{"compound": "GaRbCs₂F₆", "space_group": "Fm3̄m", "system": "(110) surface plane, t_film = 6.5 Å", "method": "HSE06", "mean nearest-neighbour distance [Å]": 2.185, "geometric slab thickness excluding atomic radii [Å]": 5.112, "shortest interatomic contact [Å]": 1.863}
{"compound": "Ge4S2SeTe", "space_group": "P21/m", "system": "(010) surface, 9.8 Å film", "method": "PBEsol", "mean nearest-neighbour distance [Å]": 2.475, "geometric slab thickness excluding atomic radii [Å]": 8.160, "shortest interatomic contact [Å]": 2.265}
{"compound": "Zn₃MgSSe₃", "space_group": "P3m1", "system": "(112̄0) surface plane, t_film = 6.0 Å", "method": "HSE06", "mean nearest-neighbour distance [Å]": 2.384, "geometric slab thickness excluding atomic radii [Å]": 4.530, "shortest interatomic contact [Å]": 2.258}
{"compound": "Nb2WMo", "system": "(110) film, about 9 Å thick, with Cu for the outermost Mo", "method": "PBEsol", "mean nearest-neighbour distance [Å]": 2.653, "thickness d from the bottommost to the topmost atom [Å]": 6.576, "distance from a substituent to the closest unsubstituted atom of the slab [Å]": 2.644}
{"compound": "MgSc6Cu5", "space_group": "Cmmm", "system": "(010) surface, 13.8 Å film", "method": "r²SCAN", "mean nearest-neighbour distance [Å]": 2.705, "geometric slab thickness excluding atomic radii [Å]": 11.90, "shortest interatomic contact [Å]": 2.657}
{"compound": "CuHfSi₂", "space_group": "P4/nmm", "system": "(100) surface plane, t_film = 5.5 Å", "method": "r²SCAN", "mean nearest-neighbour distance [Å]": 2.470, "geometric slab thickness excluding atomic radii [Å]": 3.690, "shortest interatomic contact [Å]": 2.307}
{"compound": "Ca₂RaAs₂", "space_group": "P3̄m1", "system": "(112̄0) surface plane, t_film = 7.3 Å", "method": "HSE06", "mean nearest-neighbour distance [Å]": 3.000, "geometric slab thickness excluding atomic radii [Å]": 4.826, "shortest interatomic contact [Å]": 2.864}
{"compound": "ZrTiSi", "space_group": "I4/mmm", "system": "(001) surface, 7.3 Å film", "method": "r²SCAN", "mean nearest-neighbour distance [Å]": 2.698, "geometric slab thickness excluding atomic radii [Å]": 4.984, "shortest interatomic contact [Å]": 2.672}
{"compound": "AuPt₂Fe", "system": "(112̄0) thin film, thickness of about 8 Å, with substitution of the outermost Au by Cu", "method": "PBEsol", "mean nearest-neighbour distance [Å]": 2.538, "thickness d from the bottommost to the topmost atom [Å]": 6.574, "distance from a substituent to the closest unsubstituted atom of the slab [Å]": 2.564}
{"compound": "HgTl₂SiTe₄", "space_group": "I4̄2m", "system": "(001) surface plane, t_film = 14.0 Å", "method": "PBEsol", "mean nearest-neighbour distance [Å]": 2.803, "geometric slab thickness excluding atomic radii [Å]": 12.87, "shortest interatomic contact [Å]": 2.491}
{"compound": "SnCaBa", "space_group": "Pnma", "system": "(010) surface plane, t_film = 7.9 Å", "method": "HSE06", "mean nearest-neighbour distance [Å]": 3.250, "geometric slab thickness excluding atomic radii [Å]": 6.034, "shortest interatomic contact [Å]": 3.100}
{"compound": "Cs2NaTiF6", "space_group": "Fm-3m", "system": "(110) surface, 12.3 Å film", "method": "r²SCAN", "mean nearest-neighbour distance [Å]": 2.209, "geometric slab thickness excluding atomic radii [Å]": 11.91, "shortest interatomic contact [Å]": 1.903}
{"compound": "IrRu₂", "space_group": "P3̄m1", "system": "(101̄0) surface plane, t_film = 7.0 Å", "method": "r²SCAN", "mean nearest-neighbour distance [Å]": 2.606, "geometric slab thickness excluding atomic radii [Å]": 5.250, "shortest interatomic contact [Å]": 2.589}
{"compound": "ZnNiAs", "space_group": "P4/nmm", "system": "(001) surface plane, t_film = 22.1 Å", "method": "r²SCAN", "mean nearest-neighbour distance [Å]": 2.462, "geometric slab thickness excluding atomic radii [Å]": 19.78, "shortest interatomic contact [Å]": 2.437}
{"compound": "TaTi₂C₂N", "space_group": "P3̄m1", "system": "(101̄0) surface plane, t_film = 10.6 Å", "method": "r²SCAN", "mean nearest-neighbour distance [Å]": 2.064, "geometric slab thickness excluding atomic radii [Å]": 9.543, "shortest interatomic contact [Å]": 1.973}
{"compound": "NiHf₂GeSi", "space_group": "C2/m", "system": "(010) surface plane, t_film = 7.7 Å", "method": "r²SCAN", "mean nearest-neighbour distance [Å]": 2.470, "geometric slab thickness excluding atomic radii [Å]": 6.117, "shortest interatomic contact [Å]": 2.199}
{"compound": "Co₃Fe", "space_group": "R3̄m", "system": "(112̄0) surface plane, t_film = 7.4 Å", "method": "PBEsol", "mean nearest-neighbour distance [Å]": 2.367, "geometric slab thickness excluding atomic radii [Å]": 6.233, "shortest interatomic contact [Å]": 2.324}
{"compound": "AgAu₈Pd₂", "space_group": "C2/m", "system": "(001) surface plane, t_film = 12.3 Å", "method": "r²SCAN", "mean nearest-neighbour distance [Å]": 2.786, "geometric slab thickness excluding atomic radii [Å]": 11.49, "shortest interatomic contact [Å]": 2.736}
{"compound": "zircon lutetium orthovanadate", "system": "(100) surface plane, t_film = 7.0 Å", "method": "HSE06", "mean nearest-neighbour distance [Å]": 1.772, "geometric slab thickness excluding atomic radii [Å]": 6.033, "shortest interatomic contact [Å]": 1.636}
{"compound": "Pt₂YMg₄", "space_group": "P4₂/mnm", "system": "(001) surface plane, t_film = 4.4 Å", "method": "r²SCAN", "mean nearest-neighbour distance [Å]": 2.631, "geometric slab thickness excluding atomic radii [Å]": 2.706, "shortest interatomic contact [Å]": 2.585}
{"compound": "Ir₃Ti", "space_group": "P6₃/mmc", "system": "(0001) surface plane, t_film = 8.8 Å", "method": "r²SCAN", "mean nearest-neighbour distance [Å]": 2.629, "geometric slab thickness excluding atomic radii [Å]": 6.501, "shortest interatomic contact [Å]": 2.603}
{"compound": "ULi₂N₂", "space_group": "P3̄m1", "system": "(112̄0) surface plane, t_film = 8.6 Å", "method": "PBEsol", "mean nearest-neighbour distance [Å]": 2.072, "geometric slab thickness excluding atomic radii [Å]": 7.058, "shortest interatomic contact [Å]": 1.980}
{"compound": "Zn₂Au₄YMg", "system": "(112̄0) thin film, thickness of about 9 Å, with substitution of the outermost Au by Cd", "method": "PBEsol", "mean nearest-neighbour distance [Å]": 2.707, "thickness d from the bottommost to the topmost atom [Å]": 7.674, "distance from a substituent to the closest unsubstituted atom of the slab [Å]": 2.719}
{"compound": "Ni6BSn2", "space_group": "Fm-3m", "system": "(111) surface, 17.4 Å film", "method": "r²SCAN", "mean nearest-neighbour distance [Å]": 2.092, "geometric slab thickness excluding atomic radii [Å]": 15.76, "shortest interatomic contact [Å]": 1.902}
{"compound": "Ag₂CaBa₂S₄", "space_group": "C2/m", "system": "(010) surface plane, t_film = 4.0 Å", "method": "HSE06", "mean nearest-neighbour distance [Å]": 2.611, "geometric slab thickness excluding atomic radii [Å]": 4.112, "shortest interatomic contact [Å]": 2.414}
{"compound": "Cu₄Ag₅", "space_group": "Fmmm", "system": "(010) surface plane, t_film = 4.0 Å", "method": "r²SCAN", "mean nearest-neighbour distance [Å]": 2.575, "geometric slab thickness excluding atomic radii [Å]": 2.070, "shortest interatomic contact [Å]": 2.374}
{"compound": "Bi₂SnMg", "space_group": "I4̄2d", "system": "(110) surface plane, t_film = 9.5 Å", "method": "r²SCAN", "mean nearest-neighbour distance [Å]": 2.874, "geometric slab thickness excluding atomic radii [Å]": 8.074, "shortest interatomic contact [Å]": 2.810}
{"compound": "Hg₂Cd₃Se₂Te₃", "space_group": "Cm", "system": "(010) surface plane, t_film = 6.7 Å", "method": "HSE06", "mean nearest-neighbour distance [Å]": 2.689, "geometric slab thickness excluding atomic radii [Å]": 5.014, "shortest interatomic contact [Å]": 2.598}
{"compound": "SrCuO2", "system": "(100) film, about 9 Å thick, with Co for the outermost Cu", "method": "PBEsol", "mean nearest-neighbour distance [Å]": 2.001, "thickness d from the bottommost to the topmost atom [Å]": 7.481, "distance from a substituent to the closest unsubstituted atom of the slab [Å]": 1.811}
{"compound": "Cd₃Mg₂SSe₄", "space_group": "R3m", "system": "(112̄0) surface plane, t_film = 4.2 Å", "method": "HSE06", "mean nearest-neighbour distance [Å]": 2.494, "geometric slab thickness excluding atomic radii [Å]": 2.685, "shortest interatomic contact [Å]": 2.361}
{"compound": "ZrTeSe4", "space_group": "P2/m", "system": "sheet, 2 layers", "method": "HSE06+D3", "mean nearest-neighbour distance [Å]": 2.702, "thickness d from the bottommost to the topmost atom [Å]": 9.440, "average layer-to-layer distance [Å]": 6.270}
{"compound": "NiGeP3", "space_group": "Cc", "system": "(010) surface, 5.3 Å film", "method": "r²SCAN", "mean nearest-neighbour distance [Å]": 2.186, "geometric slab thickness excluding atomic radii [Å]": 3.756, "shortest interatomic contact [Å]": 2.099}